DFT results

LAK + Boltzmann transport with a constant mean free path predicts that ZrNi2Al5 [I4/mmm] (at the r2SCAN equilibrium geometry) (remark: the same calculation in r2SCAN missed its lab check; so anisotropic that a polycrystal's value can lie far from the mean) has an ordinary weak-field Hall coefficient at 295 K (negative if electron-like) (field along a) of 2.84 ×10⁻¹⁰ m³/C, an ordinary weak-field Hall coefficient at 295 K (negative if electron-like) (field along c) of 1.08 ×10⁻¹⁰ m³/C and an ordinary weak-field Hall coefficient at 295 K (negative if electron-like) (averaged over directions) of 2.25 ×10⁻¹⁰ m³/C.
HSE06 + Boltzmann transport with a constant relaxation time predicts that TiRhSi [Pnma] (r2SCAN-optimized geometry with lattice parameters b < a < c) (remark: the same calculation in r2SCAN missed its lab check on Hall coefficients for a constant mean free path; a component's sign depends on the scattering that is assumed) has an ordinary weak-field Hall coefficient at 295 K (negative if electron-like) (field along a) of -0.465 ×10⁻¹⁰ m³/C, an ordinary weak-field Hall coefficient at 295 K (negative if electron-like) (field along b) of 2.61 ×10⁻¹⁰ m³/C, an ordinary weak-field Hall coefficient at 295 K (negative if electron-like) (field along c) of 0.432 ×10⁻¹⁰ m³/C and an ordinary weak-field Hall coefficient at 295 K (negative if electron-like) (averaged over directions) of 0.858 ×10⁻¹⁰ m³/C.
r²SCAN + Boltzmann transport with a constant relaxation time gives La2PI2 [P-3m1] (at the r2SCAN equilibrium geometry) (remark: this method missed its lab check on Hall coefficients for a constant mean free path; without dispersion, so weakly bound layers or chains may lie too far apart; so anisotropic that a polycrystal's value can lie far from the mean; numerically unsure, as it hardly conducts in one direction) an ordinary weak-field Hall coefficient at 295 K (negative if electron-like) (field along a) of -3.99 ×10⁻¹⁰ m³/C, an ordinary weak-field Hall coefficient at 295 K (negative if electron-like) (field along c) of -8.58 ×10⁻¹⁰ m³/C and an ordinary weak-field Hall coefficient at 295 K (negative if electron-like) (averaged over directions) of -5.52 ×10⁻¹⁰ m³/C.
PBEsol + Boltzmann transport with a constant mean free path gives Nb4CuSi [P4/mcc] (at the r2SCAN equilibrium geometry) (remark: the same calculation in r2SCAN missed its lab check; the mean Hall coefficient's sign depends on the scattering that is assumed; so anisotropic that a polycrystal's value can lie far from the mean) an ordinary weak-field Hall coefficient at 295 K (negative if electron-like) (field along a) of -0.167 ×10⁻¹⁰ m³/C, an ordinary weak-field Hall coefficient at 295 K (negative if electron-like) (field along c) of 2.96 ×10⁻¹⁰ m³/C and an ordinary weak-field Hall coefficient at 295 K (negative if electron-like) (averaged over directions) of 0.876 ×10⁻¹⁰ m³/C.
r²SCAN+SOC + Boltzmann transport with a constant mean free path gives ordered PtCd0.5Zn0.5 [P4/mmm] (at the r2SCAN equilibrium geometry) (remark: the same calculation in r2SCAN missed its lab check) an ordinary weak-field Hall coefficient at 295 K (negative if electron-like) (field along a) of 0.051 ×10⁻¹⁰ m³/C, an ordinary weak-field Hall coefficient at 295 K (negative if electron-like) (field along c) of 3.91 ×10⁻¹⁰ m³/C and an ordinary weak-field Hall coefficient at 295 K (negative if electron-like) (averaged over directions) of 1.34 ×10⁻¹⁰ m³/C.
PBEsol + Boltzmann transport with a constant relaxation time gives YPtSn [Pnma] (r2SCAN-optimized geometry with lattice parameters b < a < c) (remark: the same calculation in r2SCAN missed its lab check on Hall coefficients for a constant mean free path; a component's sign depends on the scattering that is assumed; so anisotropic that a polycrystal's value can lie far from the mean) an ordinary weak-field Hall coefficient at 295 K (negative if electron-like) (field along a) of 7.99 ×10⁻¹⁰ m³/C, an ordinary weak-field Hall coefficient at 295 K (negative if electron-like) (field along b) of 0.363 ×10⁻¹⁰ m³/C, an ordinary weak-field Hall coefficient at 295 K (negative if electron-like) (field along c) of 4.15 ×10⁻¹⁰ m³/C and an ordinary weak-field Hall coefficient at 295 K (negative if electron-like) (averaged over directions) of 4.17 ×10⁻¹⁰ m³/C.
PBEsol + Boltzmann transport with a constant mean free path gives LaIrGe [I41md] (r2SCAN structure) (remark: the same calculation in r2SCAN missed its lab check) an ordinary weak-field Hall coefficient at 295 K (negative if electron-like) (field along a) of 2.14 ×10⁻¹⁰ m³/C, an ordinary weak-field Hall coefficient at 295 K (negative if electron-like) (field along c) of -6.42 ×10⁻¹⁰ m³/C and an ordinary weak-field Hall coefficient at 295 K (negative if electron-like) (averaged over directions) of -0.717 ×10⁻¹⁰ m³/C.
r²SCAN+SOC + Boltzmann transport with a constant relaxation time predicts that Na2CdSn [P63/mmc] (r2SCAN structure) (remark: the same calculation in r2SCAN missed its lab check on Hall coefficients for a constant mean free path; its Fermi surface is small, so slight doping could change this greatly; so anisotropic that a polycrystal's value can lie far from the mean) has an ordinary weak-field Hall coefficient at 295 K (negative if electron-like) (field along a) of -303 ×10⁻¹⁰ m³/C, an ordinary weak-field Hall coefficient at 295 K (negative if electron-like) (field along c) of 156 ×10⁻¹⁰ m³/C and an ordinary weak-field Hall coefficient at 295 K (negative if electron-like) (averaged over directions) of -150 ×10⁻¹⁰ m³/C.
LAK + Boltzmann transport with a constant relaxation time predicts that CaZnGe [P6_3/mmc] (at the r2SCAN equilibrium geometry) (remark: the same calculation in r2SCAN missed its lab check on Hall coefficients for a constant mean free path; its Fermi surface is small, so slight doping could change this greatly; the mean Hall coefficient's sign depends on the scattering that is assumed) has an ordinary weak-field Hall coefficient at 295 K (negative if electron-like) (field along a) of 104 ×10⁻¹⁰ m³/C, an ordinary weak-field Hall coefficient at 295 K (negative if electron-like) (field along c) of 477 ×10⁻¹⁰ m³/C and an ordinary weak-field Hall coefficient at 295 K (negative if electron-like) (averaged over directions) of 228 ×10⁻¹⁰ m³/C.
HSE06 + Boltzmann transport with a constant relaxation time gives RbAu4In6 [P-6m2] (at the r2SCAN equilibrium geometry) (remark: the same calculation in r2SCAN missed its lab check on Hall coefficients for a constant mean free path) an ordinary weak-field Hall coefficient at 295 K (negative if electron-like) (field along a) of 1.49 ×10⁻¹⁰ m³/C, an ordinary weak-field Hall coefficient at 295 K (negative if electron-like) (field along c) of 6.44 ×10⁻¹⁰ m³/C and an ordinary weak-field Hall coefficient at 295 K (negative if electron-like) (averaged over directions) of 3.14 ×10⁻¹⁰ m³/C.
LAK + Boltzmann transport with a constant relaxation time gives Rh7B3 [P6_3mc] (at the r2SCAN equilibrium geometry) (remark: the same calculation in r2SCAN missed its lab check on Hall coefficients for a constant mean free path) an ordinary weak-field Hall coefficient at 295 K (negative if electron-like) (field along a) of 0.292 ×10⁻¹⁰ m³/C, an ordinary weak-field Hall coefficient at 295 K (negative if electron-like) (field along c) of 7.18 ×10⁻¹⁰ m³/C and an ordinary weak-field Hall coefficient at 295 K (negative if electron-like) (averaged over directions) of 2.59 ×10⁻¹⁰ m³/C.
HSE06 + Boltzmann transport with a constant relaxation time gives Re2N [P6_3/mmc] (at the r2SCAN equilibrium geometry) (remark: the same calculation in r2SCAN missed its lab check on Hall coefficients for a constant mean free path) an ordinary weak-field Hall coefficient at 295 K (negative if electron-like) (field along a) of -1.56 ×10⁻¹⁰ m³/C, an ordinary weak-field Hall coefficient at 295 K (negative if electron-like) (field along c) of -2.24 ×10⁻¹⁰ m³/C and an ordinary weak-field Hall coefficient at 295 K (negative if electron-like) (averaged over directions) of -1.78 ×10⁻¹⁰ m³/C.
HSE06 + Boltzmann transport with a constant relaxation time predicts that ZrRu3C [Pm-3m] (at the r2SCAN equilibrium geometry) (remark: the same calculation in r2SCAN missed its lab check on Hall coefficients for a constant mean free path; the mean Hall coefficient's sign depends on the scattering that is assumed) has an ordinary weak-field Hall coefficient at 295 K (negative if electron-like) of 1.91 ×10⁻¹⁰ m³/C.
HSE06 + Boltzmann transport with a constant relaxation time gives ZrReSi [P-62m] (at the r2SCAN equilibrium geometry) (remark: the same calculation in r2SCAN missed its lab check on Hall coefficients for a constant mean free path; so anisotropic that a polycrystal's value can lie far from the mean) an ordinary weak-field Hall coefficient at 295 K (negative if electron-like) (field along a) of 10.7 ×10⁻¹⁰ m³/C, an ordinary weak-field Hall coefficient at 295 K (negative if electron-like) (field along c) of 23.7 ×10⁻¹⁰ m³/C and an ordinary weak-field Hall coefficient at 295 K (negative if electron-like) (averaged over directions) of 15.1 ×10⁻¹⁰ m³/C.
r²SCAN+SOC + Boltzmann transport with a constant mean free path predicts that naldrettite (Pd2Sb) (geometry optimized at the r²SCAN level, axis convention a < c < b) (remark: the same calculation in r2SCAN missed its lab check; a component's sign depends on the scattering that is assumed) has an ordinary weak-field Hall coefficient at 295 K (negative if electron-like) (field along a) of -11.9 ×10⁻¹⁰ m³/C, an ordinary weak-field Hall coefficient at 295 K (negative if electron-like) (field along b) of 5.59 ×10⁻¹⁰ m³/C, an ordinary weak-field Hall coefficient at 295 K (negative if electron-like) (field along c) of 0.910 ×10⁻¹⁰ m³/C and an ordinary weak-field Hall coefficient at 295 K (negative if electron-like) (averaged over directions) of -1.78 ×10⁻¹⁰ m³/C.
LAK + Boltzmann transport with a constant mean free path predicts that W2NiP3 [C2/m] (relaxed using the r2SCAN functional, b the shortest axis and a the longest) (remark: the same calculation in r2SCAN missed its lab check) has an ordinary weak-field Hall coefficient at 295 K (negative if electron-like) (averaged over directions) of 1.82 ×10⁻¹⁰ m³/C.
r²SCAN+SOC + Boltzmann transport with a constant mean free path gives ScRhGe [Pnma] (r2SCAN-optimized geometry with lattice parameters b < a < c) (remark: the same calculation in r2SCAN missed its lab check; the mean Hall coefficient's sign depends on the scattering that is assumed) an ordinary weak-field Hall coefficient at 295 K (negative if electron-like) (field along a) of 4.12 ×10⁻¹⁰ m³/C, an ordinary weak-field Hall coefficient at 295 K (negative if electron-like) (field along b) of 2.63 ×10⁻¹⁰ m³/C, an ordinary weak-field Hall coefficient at 295 K (negative if electron-like) (field along c) of -7.03 ×10⁻¹⁰ m³/C and an ordinary weak-field Hall coefficient at 295 K (negative if electron-like) (averaged over directions) of -0.090 ×10⁻¹⁰ m³/C.
LAK + Boltzmann transport with a constant mean free path predicts that CaPb [P4/mmm] (r2SCAN structure) (remark: the same calculation in r2SCAN missed its lab check; the lattice has imaginary phonons at 295 K in one or more functionals; the mean Hall coefficient's sign depends on the scattering that is assumed; so anisotropic that a polycrystal's value can lie far from the mean) has an ordinary weak-field Hall coefficient at 295 K (negative if electron-like) (field along a) of 2.64 ×10⁻¹⁰ m³/C, an ordinary weak-field Hall coefficient at 295 K (negative if electron-like) (field along c) of -0.919 ×10⁻¹⁰ m³/C and an ordinary weak-field Hall coefficient at 295 K (negative if electron-like) (averaged over directions) of 1.46 ×10⁻¹⁰ m³/C.
r²SCAN + Boltzmann transport with a constant mean free path predicts that HfRuGe [P-62m] (at the r2SCAN equilibrium geometry) (remark: this method missed its lab check; a component's sign depends on the scattering that is assumed; so anisotropic that a polycrystal's value can lie far from the mean) has an ordinary weak-field Hall coefficient at 295 K (negative if electron-like) (field along a) of -2.50 ×10⁻¹⁰ m³/C, an ordinary weak-field Hall coefficient at 295 K (negative if electron-like) (field along c) of -21.6 ×10⁻¹⁰ m³/C and an ordinary weak-field Hall coefficient at 295 K (negative if electron-like) (averaged over directions) of -8.88 ×10⁻¹⁰ m³/C.
r²SCAN+SOC + Boltzmann transport with a constant mean free path predicts that BaAg2Ge2 [I4/mmm] (at the r2SCAN equilibrium geometry) (remark: the same calculation in r2SCAN missed its lab check) has an ordinary weak-field Hall coefficient at 295 K (negative if electron-like) (field along a) of 0.549 ×10⁻¹⁰ m³/C, an ordinary weak-field Hall coefficient at 295 K (negative if electron-like) (field along c) of -0.125 ×10⁻¹⁰ m³/C and an ordinary weak-field Hall coefficient at 295 K (negative if electron-like) (averaged over directions) of 0.325 ×10⁻¹⁰ m³/C.
LAK + Boltzmann transport with a constant mean free path gives Na3B20 [Cmmm] (r2SCAN structure, axes c < a < b) (remark: the same calculation in r2SCAN missed its lab check; a component's sign depends on the scattering that is assumed; so anisotropic that a polycrystal's value can lie far from the mean) an ordinary weak-field Hall coefficient at 295 K (negative if electron-like) (field along a) of 35.1 ×10⁻¹⁰ m³/C, an ordinary weak-field Hall coefficient at 295 K (negative if electron-like) (field along b) of 9.73 ×10⁻¹⁰ m³/C, an ordinary weak-field Hall coefficient at 295 K (negative if electron-like) (field along c) of -1.36 ×10⁻¹⁰ m³/C and an ordinary weak-field Hall coefficient at 295 K (negative if electron-like) (averaged over directions) of 14.5 ×10⁻¹⁰ m³/C.
PBEsol + Boltzmann transport with a constant mean free path predicts that LuPd2Si2 [I4/mmm] (at the r2SCAN equilibrium geometry) (remark: the same calculation in r2SCAN missed its lab check) has an ordinary weak-field Hall coefficient at 295 K (negative if electron-like) (field along a) of 1.45 ×10⁻¹⁰ m³/C, an ordinary weak-field Hall coefficient at 295 K (negative if electron-like) (field along c) of -0.853 ×10⁻¹⁰ m³/C and an ordinary weak-field Hall coefficient at 295 K (negative if electron-like) (averaged over directions) of 0.681 ×10⁻¹⁰ m³/C.
PBEsol + Boltzmann transport with a constant relaxation time gives MgAl2Si2 [P-3m1] (at the r2SCAN equilibrium geometry) (remark: the same calculation in r2SCAN missed its lab check on Hall coefficients for a constant mean free path) an ordinary weak-field Hall coefficient at 295 K (negative if electron-like) (field along a) of -11.5 ×10⁻¹⁰ m³/C, an ordinary weak-field Hall coefficient at 295 K (negative if electron-like) (field along c) of -10.6 ×10⁻¹⁰ m³/C and an ordinary weak-field Hall coefficient at 295 K (negative if electron-like) (averaged over directions) of -11.2 ×10⁻¹⁰ m³/C.
r²SCAN + Boltzmann transport with a constant mean free path predicts that Mg4Rh7P6 [Im-3m] (at the r2SCAN equilibrium geometry) (remark: this method missed its lab check) has an ordinary weak-field Hall coefficient at 295 K (negative if electron-like) of 9.28 ×10⁻¹⁰ m³/C.